Simulation summary

Task: estimate the PBEsol result for the band of the less bonded N-H stretch of hydrogen-bonded NH2 bonded to Hf and Si (one mode per cell) at the reacting site before the step N-HfCl2(NH2)* + NH3 → N-HfCl(NH2)2* + HCl (earlier: HfCl4 binds at N-H and loses Cl as HCl, then NH3 replaces the grafted group's Cl with NH2, releasing HCl) on (0001) surface of β-Si<sub>3</sub>N<sub>4</sub> bearing 6.0 NH<sub>2</sub> and 6.0 NH per square nanometer (lateral cell size 1.5 nm²) (remark: such values missed their lab check in r2SCAN+rVV10).
Answer: band position (harmonic approximation) 3398 1/cm

Task: estimate the PBEsol result for the band of the bend of OH bonded to Hf and Si (one mode per cell) at the reacting site after the step Ge-O-H* + Hf(NMe2)4 → Ge-O-Hf(NMe2)3* + HNMe2 (earlier: GeCl4 binds at O-H and loses Cl as HCl, then H2O replaces the grafted group's Cl with OH, releasing HCl (three times)) on low-cristobalite SiO<sub>2</sub>(101) (single-silanol coverage: 4.9 nm⁻²) (lateral cell size 1.6 nm²) (remark: such values missed their lab check in r2SCAN+rVV10; the product may have lower forms).
Answer: band position (harmonic approximation) 951 1/cm

Task: estimate the r2SCAN+rVV10 result for the band of the Mo-Si stretch of Si bonded to Mo and three Si (mixed with the motion of the slab's own bonds; one mode per cell) at the reacting site after the step Si-H* + Mo(NtBu)2(NMe2)2 → Si-Mo(NtBu)2(NMe2)* + HNMe2 on hydrogen-terminated silicon (100)-(2×1) with one hydrogen atom at each end of every dimer (lateral cell size 1.2 nm²) (remark: the product may have lower forms).
Answer: band position (harmonic approximation) 391 1/cm

Task: estimate the PBEsol result for the band of the rock of CH3 bonded to C (mixed with the rock of CH2 bonded to C and O; the highest in wavenumber of 3 such; 3 modes per cell) at the reacting site after the step O-H* + Si(OEt)4 → O-Si(OEt)3* + EtOH on amorphous InGaZnO4 with 6.9 OH per nm² (1.2 nm² cell) (remark: such values missed their lab check in r2SCAN+rVV10; one small patch, and a learned potential made the glass; the product may have lower forms).
Answer: mean harmonic wavenumber weighted by IR intensity 1138 1/cm

Q: What does r²SCAN give for a lithium–tin defect pair (Li<sub>Ga</sub>–Sn<sub>Ga</sub>) in wurtzite gallium nitride (charge -1, Cs symmetry, local vibrational mode: the 4th highest of 9, in a phonon gap) (remark: its lab check passed, but had no case like this)?
A: The harmonic wavenumber ν̃ is 521 1/cm.

Task: estimate the rev-vdW-DF2 result for the band of the up-and-down vibration of H bonded to three Ir (one mode per cell) at the reacting site before the step NMe2* + H* → HNMe2 (earlier: HNMe2 dissociates at a bond to H) on bare Ir(111) surface (lateral cell size 1.0 nm²) (remark: such values missed their lab check in r2SCAN+rVV10).
Answer: band position (harmonic approximation) 1182 1/cm

Task: estimate the rev-vdW-DF2 result for the band of the in-plane vibration of H bonded to three Mo (mixed with the up-and-down vibration of H bonded to three Mo; the higher in wavenumber of 2 such; one mode per cell) at the reacting site before the step OMe* + H* → MeOH (earlier: MeOH dissociates at a bond to H) on bare Mo(110) surface (lateral cell size 1.1 nm²) (remark: such values missed their lab check in r2SCAN+rVV10).
Answer: band position (harmonic approximation) 821 1/cm